Calculated properties

delta-SnAu, Ru_Au, 1-in-16 replacement by r²SCAN+rVV10 → near-Fermi-level density of states (DOS, window half-width ≈ 0.4 eV) 0.348 states/eV per atom
AgNi2Co3 (space group No. 187), (11-20) slab, 3.8 Å thick film by HISS (remark: doubtful: the cells may be in different spin or electronic states, so their differences needn't come from the stated change) → electron work function 4.38 eV
GaNb5Sb2 (space group No. 15) by BEEF-vdW → near-Fermi-level density of states (DOS, window half-width ≈ 0.4 eV) 0.605 states/eV per atom
TaSrNO2 (space group No. 108) by MACE-MPA-0+D3(BJ) (machine-learned potential) → bulk elastic modulus 166 GPa
GaInSTe, 2D sheet by GGA-PBEsol → calculated largest gap near E_F 1.538 eV, calculated E_LUMO − E_HOMO 1.538 eV
stannite CdCu2GeTe4, Ni_Cu, 1-in-8 replacement by PBEsol+DMFT → largest lasting magnetic moment of any d shell in the paramagnetic regime 0.824 μ_B, largest unscreened (instantaneous) d-shell local moment 1.040 μ_B
BiSr5As2 (space group No. 140), neutral V_Sr (3-fold site), 32 atoms per supercell by r²SCAN+SOC → near-Fermi-level density of states (DOS, window half-width ≈ 0.4 eV) 0.241 states/eV per atom
FrK2H3 (space group P-3m1), (11-20) surface, 8.3 Å film by MS1 → surface formation energy 0.23 J/m²
SrPt3Si2 (space group P63/mmc), neutral Si-on-Pt antisite (12-fold site), 36-atom cell, from the pure elements by r2SCAN meta-GGA (remark: doubtful) → defect formation enthalpy ΔH_f 1.39 eV
In3Rh2, (0001)-oriented film, slab thickness of about 11 Å by GGA-PBEsol → electron work function 4.38 eV
MgCdZn4S6 (space group Cm) by GGA-PBEsol → effective mass of electrons 0.18 m₀
natisite-type TiNa2GeO5, neutral H_i, 36-atom supercell, elemental reference states by GGA-PBEsol → defect formation enthalpy ΔH_f 1.79 eV
Sn3RhLa (space group No. 107), (100) slab, 7.1 Å thick film by GGA-PBEsol (remark: doubtful) → near-Fermi-level density of states (DOS, window half-width ≈ 0.2 eV) 0.530 states/eV per atom
InTi2 (space group No. 63), (001) slab, 12.0 Å thick film by r²SCAN+SOC → calculated band-gap energy 0.00 eV
Al3PdY3Si2, (10-10)-oriented film, slab thickness of about 12 Å, indexed in the ordered cell, Y atoms nearest the surface replaced with Gd by r2SCAN meta-GGA → magnetization M 0.79 μB per atom
Ga2Hf (space group No. 65), (100) slab, 5.9 Å thick film by r2SCAN meta-GGA → average nearest-neighbor distance 2.760 Å, slab thickness d between the centres of the outermost atoms 4.366 Å, minimum interatomic distance 2.702 Å
BaAu2InBi (space group I-4m2) by PET-OMat-S (machine-learned potential) → formation energy -0.55 eV atom⁻¹
Sn3Zr2Se10 (space group No. 12), neutral H_i, 30-atom supercell, elemental reference states by rVV10 (remark: doubtful: it relaxed to a cell whose proportions differ from the given one's by over 8%) → defect formation enthalpy ΔH_f 0.39 eV
Zn4IrY (space group No. 216), neutral V_Zn, 24 atoms per supercell by rev-vdW-DF2 → calculated largest gap near E_F 0.689 eV, calculated E_LUMO − E_HOMO 0.000 eV
ScYO3 (space group No. 62), La_Y, 1-in-8 replacement by PET-OMat-S (machine-learned potential) → substitution energy 0.25 eV
stannite SnCdCu2Se4 (space group No. 121), Sc_Sn, 1-in-4 replacement by HSE06 hybrid DFT (remark: doubtful: it includes the strain energy of another functional's geometry) → substitution energy -2.14 eV
Ni4PdFe (space group No. 12), (100) slab, 15.1 Å thick film by optPBE-vdW → magnetization M 0.94 μB per atom
YCuW2O8 (space group P2/c), La substituting for Y, 1 in 4 by mBEEF → calculated largest gap near E_F 1.159 eV, calculated E_LUMO − E_HOMO 1.159 eV
CuPr2O4 (space group No. 139) by HSE06 hybrid DFT → calculated band-gap energy 0.00 eV
Hf2Sc5LuN8 (space group No. 71) by r2SCAN meta-GGA → formation energy -2.21 eV atom⁻¹
Cu3NiAl4 (space group P4/mmm) by MS-B86bl → volume per atom 12.7 Å^3/atom
CaP4 (space group P21/c), (010) surface, 5.2 Å film by GGA-PBEsol → conduction band minimum below the vacuum level 4.65 eV
ordered Zr0.5Ti0.5Se3 (space group No. 2) by MS1 (remark: doubtful: it includes the strain energy of another functional's geometry) → ΔH_mix relative to ZrSe3 (P21/m) and TiSe3 (P21/m) 8.953 meV per atom
α-Bi2SeO5 (space group No. 39), neutral V_Se, 32-atom supercell, elemental reference states by r²SCAN+rVV10 (remark: doubtful: it includes the strain energy of another functional's geometry) → defect formation enthalpy ΔH_f 6.62 eV
AgSc6Te2 (space group No. 189) by HSE06 hybrid DFT → near-Fermi-level density of states (DOS, window half-width ≈ 0.4 eV) 0.728 states/eV per atom
V2CaO6 (space group No. 12), Cr_V, dopant: Cr, 16.7% by HISS → calculated E_LUMO − E_HOMO 4.188 eV, cell spin magnetic moment 1 μ_B, maximum local spin moment 0.918 μ_B
Cr3Si-type RhNb3, Cu_Rh, 1-in-8 replacement by MS0 → near-Fermi-level density of states (DOS, window half-width ≈ 0.4 eV) 0.859 states/eV per atom